With r²SCAN, we obtain for HoCd3 [Cmcm] a ħω_p of 4.8 eV, a r.m.s. band velocity at the Fermi level of 0.69 ×10⁶ m/s, an electron–phonon coupling-weighted log-average phonon energy ħω_log of 9.0 meV, an Allen–Dynes root-mean-square phonon frequency ω_2 of 11 meV, an Eliashberg function moment 2∫ω α²F(ω) dω of 39 meV² and a phonon energy at which the cumulative electron-phonon coupling λ(ω) reaches half its total of 9.2 meV.

With PBEsol, we obtain for Ru2FeSi [No. 225] a ħω_p (majority spin) of 4.1 eV, a density of states at the Fermi energy in the majority spin channel of 0.60 per eV per atom, a λ_ep for majority-spin carriers of 0.46, a majority-spin transport electron-phonon coupling constant of 0.53, a plasma frequency of the minority-spin carriers of 1.9 eV and a minority-spin density of states at the Fermi level of 0.15 per eV per atom.